Simulation summary

1. CeThCN [P4/mmm, no. 123]: r2SCAN D_calc 9.19 g/cc, E_hull (compound itself excluded from the hull) 29 meV atom⁻¹, crystal binding energy relative to isolated atoms 6.61 eV per atom, DOS at EF 0.83 per eV per atom
2. Al₂S₃ [Cc, no. 9]: r2SCAN D_calc 2.28 g/cc, E_hull (compound itself excluded from the hull) -68 meV atom⁻¹, crystal binding energy relative to isolated atoms 4.45 eV per atom; vs experimental value: Al2S3 (P61): cohesive energy = 4.59 eV per atom (heats of formation); Al2S3 (hexagonal, P63mc): density = 2.37 g/cm³
3. Cd₃(AsO₄)(BO₃) [Pna2₁, no. 33]: r2SCAN D_calc 5.67 g/cc, E_hull (compound itself excluded from the hull) -7 meV atom⁻¹, crystal binding energy relative to isolated atoms 4.34 eV per atom
4. Sr₂NiIrO₆ [I4/m, no. 87]: r2SCAN D_calc 7.19 g/cc, E_hull (compound itself excluded from the hull) -32 meV atom⁻¹, crystal binding energy relative to isolated atoms 5.17 eV per atom
5. BaSn₂P₂ [R3̄m, no. 166]: r2SCAN D_calc 5.20 g/cc, E_hull (compound itself excluded from the hull) 23 meV atom⁻¹, crystal binding energy relative to isolated atoms 3.64 eV per atom
6. La3Sn4 [Cmcm]: r2SCAN D_calc 6.73 g/cc, E_hull (compound itself excluded from the hull) -1 meV atom⁻¹, crystal binding energy relative to isolated atoms 4.39 eV per atom, DOS at EF 0.40 per eV per atom
7. La₅RuTe₄ [I4/m, no. 87]: r2SCAN+rVV10 D_calc 6.58 g/cc, E_hull (compound itself excluded from the hull) 15 meV atom⁻¹, crystal binding energy relative to isolated atoms 5.30 eV per atom, DOS at EF 0.86 per eV per atom
8. MnCo₅Al₂ [P4/mmm, no. 123]: r2SCAN D_calc 7.32 g/cc, E_hull (compound itself excluded from the hull) -2 meV atom⁻¹, crystal binding energy relative to isolated atoms 4.57 eV per atom, DOS at EF 0.23 per eV per atom
9. TaNbC [P3m1]: revTPSS D_calc 11.47 g/cc, DOS at EF 0.23 per eV per atom
10. rock salt ZrB, spin-restricted: r2SCAN D_calc 5.72 g/cc, crystal binding energy relative to isolated atoms 6.37 eV per atom, DOS at EF 0.551 per eV per atom; vs experimental value: ZrB (NaCl type, Fm-3m): density = 6.7 g/cm³ (from X-rays)
11. La₃Ni₁₃B₂ [P6/mmm, no. 191]: r2SCAN D_calc 8.36 g/cc, E_hull (compound itself excluded from the hull) 5 meV atom⁻¹, crystal binding energy relative to isolated atoms 5.03 eV per atom, DOS at EF 0.47 per eV per atom
12. Tl₂CdTe₂ [Ibam, no. 72]: r2SCAN D_calc 7.11 g/cc, crystal binding energy relative to isolated atoms 2.36 eV per atom
13. Tb3PSe2 [Immm]: r2SCAN D_calc 7.77 g/cc, E_hull (compound itself excluded from the hull) 3 meV atom⁻¹, DOS at EF 0.35 per eV per atom
14. Ag₃TaTe₄ [P4̄3m, no. 215]: r2SCAN D_calc 6.29 g/cc, E_hull (compound itself excluded from the hull) -51 meV atom⁻¹, crystal binding energy relative to isolated atoms 3.48 eV per atom
15. Na₄TeO₅ [P1̄, no. 2]: r2SCAN D_calc 4.10 g/cc, E_hull (compound itself excluded from the hull) -80 meV atom⁻¹, crystal binding energy relative to isolated atoms 3.78 eV per atom
16. InP₃ [R3̄m, no. 166]: r2SCAN D_calc 4.23 g/cc, crystal binding energy relative to isolated atoms 3.28 eV per atom, DOS at EF 0.10 per eV per atom